| formula | space group | system | method | remark | result |
|---|---|---|---|---|---|
| Ni1 Sr2 | C2/m | - | r2SCAN | - | cell volume per atom 37.6 Å^3/atom |
| Ba3 Lu4 O9 | R32 | - | r2SCAN | - | K<sub>0</sub> 118 GPa |
| TaRuSi | Ima2 | neutral Ta vacancy | r2SCAN | - | change in total supercell magnetisation on introducing a vacancy 0.00 Bohr magnetons |
| defect chalcopyrite ZnAl<sub>2</sub>Te<sub>4</sub> | - | - | G0W0 from r2SCAN (with r2SCAN's spin-orbit coupling added) | - | calculated direct bandgap E<sub>g</sub>,dir (G0W0 with SOC) 2.77 eV; calculated E<sub>g</sub>,dir − E<sub>g</sub> (G0W0+SOC) 0.09 eV |
| Ga1 Nb2 Ni3(11-22) surface | P6<sub>3</sub>/mmc | - | r2SCAN | - | surface energy per unit area 2.36 J m-2 |
| Al2 O6 W1 | Pbcn | - | HSE06 | - | calculated band-gap energy 4.02 eV |
| Cl1 Cu8 Ge4 Mg4 Te15 | Cm | - | PBEsol | - | cell volume per atom 27.6 Å^3/atom |
| Co1 Ti2 V2 | I4/mmm | - | r2SCAN+rVV10 | - | K<sub>0</sub> 162 GPa |
| Ag2 Hg1 S4 Sn1(010) surface | Pmn2<sub>1</sub> | - | r2SCAN+rVV10 | - | surface energy per unit area 0.31 J m-2 |
| MnP-type IrSi(010) surface | - | - | r2SCAN | - | surface energy per unit area 2.04 J m-2 |
| Sb1 Te6 Tl9(130) surface | I4 | - | r2SCAN+rVV10 | perhaps lowered by a distortion | surface energy per unit area 0.35 J m-2 |
| Li1 Na1 Te1 | Pnma | - | HSE06+D3 | - | magnetic moment per atom 0.00 μ_B/atom |
| Au1 Mg1 Sb1 | F-43m | - | r2SCAN | - | ΔE<sub>f</sub> -0.48 eV atom⁻¹ |
| CsSmCdSe3 | Cmcm | - | r2SCAN+rVV10 | - | ΔE<sub>f</sub> -1.61 eV atom⁻¹ |
| skippenite (Bi<sub>2</sub>TeSe<sub>2</sub>) | - | - | r2SCAN+D4 | - | magnetic moment per atom 0.00 μ_B/atom |
| Br3 Cs1 In2 | Pmc2<sub>1</sub> | - | r2SCAN+rVV10 | - | cell volume per atom 36.1 Å^3/atom |
| zinc-blende GaAs | F-43m | P interstitial (P<sub>i</sub>) | the study of a defect in DD-RSH-CAM (with r2SCAN's lattice and size correction) | - | E<sub>C</sub> − E<sub>D</sub> (DD-RSH-CAM) 0.92 eV; acceptor charge transition level (CTL) of the defect above E<sub>V</sub> in DD-RSH-CAM 1.03 eV; deepest defect level from the nearest band edge (DD-RSH-CAM) 0.61 eV |
| Ag16 Ge8 Mg7 O32 Pb1 | I-4 | - | r2SCAN | - | magnetic moment per atom 0.00 μ_B/atom |
| Sn5Se7 | C2/m | (101) surface | r2SCAN | - | surface energy per unit area 0.15 J m-2 |
| Y3GaO6 | R-3 | - | r2SCAN+rVV10 | - | K<sub>0</sub> 162 GPa |
| Cs2 F6 Na1 Rh1(111) surface | Fm-3m | - | HSE06, as a correction to r2SCAN+rVV10 | about 1.7 eV more on a face of like energy | HSE06 ionisation potential (IP) 5.50 eV; E<sub>vac</sub> − E<sub>C</sub> (HSE06) 1.07 eV |
| As3 K1 Sn3(102) surface | Pnma | - | r2SCAN+rVV10 | - | surface energy per unit area 0.49 J m-2 |
| Al7 Cr1 F48 Sc8 | R-3 | - | r2SCAN | - | calculated band-gap energy 3.76 eV |
| Ga3 Ru1 Zr2(11-20) surface | P6<sub>3</sub>/mmc | slab: large | RPBE | - | adsorption energy of atomic oxygen at the GGA-RPBE level -2.551 eV |
| wurtzite GaN | P6<sub>3</sub>mc | Pt at the Ga position (PtGa) | r2SCAN, against HSE06's band edges | - | donor ionization energy ΔE<sub>D</sub> from the conduction band edge 2.05 eV; acceptor ionization energy 2.45 eV; deepest defect level measured from the nearest band edge 1.15 eV |
| Pd4Au3Pb | I4/mmm | - | r2SCAN | - | shear modulus G 32 GPa; E 90 GPa |
| C3 Cr2 Nb2 | C2/m | - | PBEsol | - | ΔE<sub>f</sub> -0.45 eV atom⁻¹ |
| In23 Se28 | Cm | neutral In vacancy (VIn), indium chemical potential at its upper limit | r2SCAN+rVV10 | - | formation energy 0.84 eV |
| Ag1 Ba1 Er1 Se3 | Cmcm | - | r2SCAN+rVV10 | - | ΔE<sub>f</sub> -1.81 eV atom⁻¹ |
| As2 Pd4 Rb1 | Cmmm | - | r2SCAN | - | density 7.45 g/cm^3; energy above the convex hull of competing phases 25 meV/atom; energy of cohesion 3.70 eV atom⁻¹; density of states at the Fermi level 0.66 per eV per atom |
| Cu1 Te4 V2 | Pm | - | r2SCAN+rVV10 | - | ΔE<sub>f</sub> -0.42 eV atom⁻¹ |
| 6H-Ba<sub>3</sub>ZnSb<sub>2</sub>O<sub>9</sub> | - | - | r2SCAN | - | magnetic moment per atom 0.00 μ_B/atom |